Simulation summary

At the r²SCAN with a full core hole level, an O atom (neighbours Zn at 1.93 Å (which has 3 O), In at 2.11 Å (5 O), In at 2.14 Å (5 O); 3.42 Å from the defect) at an O vacancy (charge +2; the missing O was bonded to 2 Ga and 1 Zn; nearest metals Ga at 2.2 Å, Zn at 2.3 Å, Ga at 2.6 Å, Zn at 3.0 Å and Ga at 3.3 Å) in a-InGaZnO₄ (low density, 5.24 g/cc) (1 eV broadening applied, energy calibrant: measured ZnO peak) (remark: such values missed their lab check; a learned potential made the glass; the structure isn't a minimum in HSE06; includes a lasting rearrangement of the glass) shows an O K-edge XANES onset energy at σ = 0.25 Mb of 530.80 eV, a center of gravity of the O K-edge absorption from 528 to 548 eV of 538.41 eV, an E_peak (O K-edge XAS, peak 1 of 4) of 532.2 eV, a photon energy of O K-edge absorption peak 2 of 4 of 534.7 eV, a photon energy at the 3rd of 4 O K-edge absorption maxima of 536.9 eV and an E_peak (O K-edge XAS, peak 4 of 4) of 541.4 eV. According to r²SCAN + T-matrix and Boltzmann transport, a Mn substitutional on Ga in corundum-type gallium sesquioxide (charge state +1, 3 unpaired electrons, free-carrier scattering neglected, defect concentration 1 × 10²⁰ cm⁻³) (remark: this method missed its lab check on dopants that give free carriers; the defect's scattering is probably a little low; leaves out scattering by the defect's spin or reorientation) has an average rate of phonon scattering by defects at 1.5 THz of 0.27 ns⁻¹, an average rate of phonon scattering by defects at 2 THz of 1.0 ns⁻¹, an average rate of phonon scattering by defects at 3 THz of 8.2 ns⁻¹, an average rate of phonon scattering by defects at 4 THz of 37 ns⁻¹, an average rate of phonon scattering by defects at 6 THz of 31 ns⁻¹ and an average rate of phonon scattering by defects at 8 THz of 54 ns⁻¹.